formula; symmetry; theory; result
CaSn(BO3)2; R-3; r2SCAN; "√⟨u²⟩ per Cartesian component for Ca at 298 K 0.080 Å; √⟨u²⟩ per Cartesian component for Sn at 298 K 0.061 Å; √⟨u²⟩ per Cartesian component for B at 298 K 0.071 Å; √⟨u²⟩ per Cartesian component for O at 298 K 0.082 Å"
trigonal Li3GdSb2; P-3m1; r2SCAN; "√⟨u²⟩ per Cartesian component for Li at 298 K 0.143 Å; √⟨u²⟩ per Cartesian component for Gd at 298 K 0.090 Å; √⟨u²⟩ per Cartesian component for Sb at 298 K 0.090 Å"
AlH3; Pnnm; r2SCAN; "√⟨u²⟩ per Cartesian component for Al at 298 K 0.091 Å; √⟨u²⟩ per Cartesian component for H at 298 K 0.168 Å"
TlGaSe2; I4/mcm; r²SCAN+rVV10; "√⟨u²⟩ per Cartesian component for Tl at 298 K 0.213 Å; √⟨u²⟩ per Cartesian component for Ga at 298 K 0.121 Å; √⟨u²⟩ per Cartesian component for Se at 298 K 0.118 Å"
tetragonal Nb4N5; I4/m; r2SCAN; "√⟨u²⟩ per Cartesian component for Nb at 298 K 0.060 Å; √⟨u²⟩ per Cartesian component for N at 298 K 0.062 Å"
monoclinic CoMn2Ti2S8; C2/m; r2SCAN; "√⟨u²⟩ per Cartesian component for Co at 298 K 0.096 Å; √⟨u²⟩ per Cartesian component for Mn at 298 K 0.087 Å; √⟨u²⟩ per Cartesian component for Ti at 298 K 0.108 Å; √⟨u²⟩ per Cartesian component for S at 298 K 0.090 Å"
BaGe6N8; Imm2; r2SCAN; "√⟨u²⟩ per Cartesian component for Ba at 298 K 0.104 Å; √⟨u²⟩ per Cartesian component for Ge at 298 K 0.059 Å; √⟨u²⟩ per Cartesian component for N at 298 K 0.080 Å"
tetragonal NdTeCl; P4/nmm; r²SCAN+rVV10; "√⟨u²⟩ per Cartesian component for Nd at 298 K 0.087 Å; √⟨u²⟩ per Cartesian component for Te at 298 K 0.089 Å; √⟨u²⟩ per Cartesian component for Cl at 298 K 0.096 Å"
AgCu2AsS4; I-42m; r2SCAN; "√⟨u²⟩ per Cartesian component for Ag at 298 K 0.159 Å; √⟨u²⟩ per Cartesian component for Cu at 298 K 0.137 Å; √⟨u²⟩ per Cartesian component for As at 298 K 0.089 Å; √⟨u²⟩ per Cartesian component for S at 298 K 0.108 Å"
orthorhombic Be4Si2O7(OH)2; Cmc21; r2SCAN; "√⟨u²⟩ per Cartesian component for Be at 298 K 0.073 Å; √⟨u²⟩ per Cartesian component for H at 298 K 0.157 Å; √⟨u²⟩ per Cartesian component for Si at 298 K 0.058 Å; √⟨u²⟩ per Cartesian component for O at 298 K 0.076 Å"
tetragonal Cu2ZnMnS4; I-42m; r2SCAN; "√⟨u²⟩ per Cartesian component for Cu at 298 K 0.120 Å; √⟨u²⟩ per Cartesian component for Zn at 298 K 0.118 Å; √⟨u²⟩ per Cartesian component for Mn at 298 K 0.107 Å; √⟨u²⟩ per Cartesian component for S at 298 K 0.107 Å"
tetragonal BaBe2N2; I4/mcm; r2SCAN; "√⟨u²⟩ per Cartesian component for Ba at 298 K 0.082 Å; √⟨u²⟩ per Cartesian component for Be at 298 K 0.076 Å; √⟨u²⟩ per Cartesian component for N at 298 K 0.088 Å"
orthorhombic GeRuS; Pmn21; r2SCAN; "√⟨u²⟩ per Cartesian component for Ge at 298 K 0.066 Å; √⟨u²⟩ per Cartesian component for Ru at 298 K 0.052 Å; √⟨u²⟩ per Cartesian component for S at 298 K 0.060 Å"
CuCrP2S6; P21/c; r²SCAN+rVV10; "√⟨u²⟩ per Cartesian component for Cu at 298 K 0.153 Å; √⟨u²⟩ per Cartesian component for Cr at 298 K 0.088 Å; √⟨u²⟩ per Cartesian component for P at 298 K 0.088 Å; √⟨u²⟩ per Cartesian component for S at 298 K 0.101 Å"
orthorhombic ZnNiSnO4; Imma; r²SCAN+U; "√⟨u²⟩ per Cartesian component for Zn at 298 K 0.074 Å; √⟨u²⟩ per Cartesian component for Ni at 298 K 0.066 Å; √⟨u²⟩ per Cartesian component for Sn at 298 K 0.059 Å; √⟨u²⟩ per Cartesian component for O at 298 K 0.071 Å"
BaAgSeF; P4/nmm; r2SCAN; "√⟨u²⟩ per Cartesian component for Ag at 298 K 0.153 Å; √⟨u²⟩ per Cartesian component for Ba at 298 K 0.100 Å; √⟨u²⟩ per Cartesian component for Se at 298 K 0.109 Å; √⟨u²⟩ per Cartesian component for F at 298 K 0.114 Å"
Ba2SnSb2; Cmc21; r²SCAN+rVV10; "√⟨u²⟩ per Cartesian component for Ba at 298 K 0.125 Å; √⟨u²⟩ per Cartesian component for Sn at 298 K 0.122 Å; √⟨u²⟩ per Cartesian component for Sb at 298 K 0.122 Å"
CaCrTi(PO4)3; R3c; r²SCAN+U; "√⟨u²⟩ per Cartesian component for Ca at 298 K 0.103 Å; √⟨u²⟩ per Cartesian component for Cr at 298 K 0.063 Å; √⟨u²⟩ per Cartesian component for Ti at 298 K 0.064 Å; √⟨u²⟩ per Cartesian component for P at 298 K 0.063 Å; √⟨u²⟩ per Cartesian component for O at 298 K 0.103 Å"
alpha-TiO; -; r²SCAN+U; "√⟨u²⟩ per Cartesian component for Ti at 298 K 0.060 Å; √⟨u²⟩ per Cartesian component for O at 298 K 0.067 Å"
rhombohedral Bi6WO12; R-3; r²SCAN+rVV10; "√⟨u²⟩ per Cartesian component for Bi at 298 K 0.083 Å; √⟨u²⟩ per Cartesian component for W at 298 K 0.072 Å; √⟨u²⟩ per Cartesian component for O at 298 K 0.109 Å"
tetragonal AgAuAl2Te4; I-4; r²SCAN+rVV10; "√⟨u²⟩ per Cartesian component for Ag at 298 K 0.175 Å; √⟨u²⟩ per Cartesian component for Au at 298 K 0.205 Å; √⟨u²⟩ per Cartesian component for Al at 298 K 0.120 Å; √⟨u²⟩ per Cartesian component for Te at 298 K 0.127 Å"
TaW7; Im-3m; r2SCAN; "√⟨u²⟩ per Cartesian component for Ta at 298 K 0.045 Å; √⟨u²⟩ per Cartesian component for W at 298 K 0.046 Å"
CuPt-ordered InGaP2; R3m; r2SCAN; "√⟨u²⟩ per Cartesian component for In at 298 K 0.096 Å; √⟨u²⟩ per Cartesian component for Ga at 298 K 0.090 Å; √⟨u²⟩ per Cartesian component for P at 298 K 0.087 Å"
SrCdAsH; P63mc; r2SCAN; "√⟨u²⟩ per Cartesian component for Sr at 298 K 0.100 Å; √⟨u²⟩ per Cartesian component for Cd at 298 K 0.104 Å; √⟨u²⟩ per Cartesian component for As at 298 K 0.093 Å; √⟨u²⟩ per Cartesian component for H at 298 K 0.168 Å"
monoclinic BaB2S4; P21/c; r2SCAN; "√⟨u²⟩ per Cartesian component for Ba at 298 K 0.116 Å; √⟨u²⟩ per Cartesian component for B at 298 K 0.092 Å; √⟨u²⟩ per Cartesian component for S at 298 K 0.098 Å"
CoSb2O6; P42/mnm; r²SCAN+U; "√⟨u²⟩ per Cartesian component for Co at 298 K 0.064 Å; √⟨u²⟩ per Cartesian component for Sb at 298 K 0.051 Å; √⟨u²⟩ per Cartesian component for O at 298 K 0.073 Å"
orthorhombic ZnSeO3; Pnma; r2SCAN; "√⟨u²⟩ per Cartesian component for Zn at 298 K 0.095 Å; √⟨u²⟩ per Cartesian component for Se at 298 K 0.073 Å; √⟨u²⟩ per Cartesian component for O at 298 K 0.087 Å"
Cu3NbSe3S; R3m; r2SCAN; "√⟨u²⟩ per Cartesian component for Cu at 298 K 0.120 Å; √⟨u²⟩ per Cartesian component for Nb at 298 K 0.080 Å; √⟨u²⟩ per Cartesian component for Se at 298 K 0.100 Å; √⟨u²⟩ per Cartesian component for S at 298 K 0.100 Å"
maricite-type NaFePO4; -; r²SCAN+U; "√⟨u²⟩ per Cartesian component for Na at 298 K 0.113 Å; √⟨u²⟩ per Cartesian component for Fe at 298 K 0.093 Å; √⟨u²⟩ per Cartesian component for P at 298 K 0.069 Å; √⟨u²⟩ per Cartesian component for O at 298 K 0.096 Å"
monoclinic KBaB5O9; P21/c; r2SCAN; "√⟨u²⟩ per Cartesian component for K at 298 K 0.124 Å; √⟨u²⟩ per Cartesian component for Ba at 298 K 0.097 Å; √⟨u²⟩ per Cartesian component for B at 298 K 0.090 Å; √⟨u²⟩ per Cartesian component for O at 298 K 0.104 Å"
half-Heusler MnPtSn; F-43m; r2SCAN; "√⟨u²⟩ per Cartesian component for Mn at 298 K 0.091 Å; √⟨u²⟩ per Cartesian component for Pt at 298 K 0.082 Å; √⟨u²⟩ per Cartesian component for Sn at 298 K 0.084 Å"
hexagonal Co2Al5; P63/mmc; r2SCAN; "√⟨u²⟩ per Cartesian component for Co at 298 K 0.063 Å; √⟨u²⟩ per Cartesian component for Al at 298 K 0.075 Å"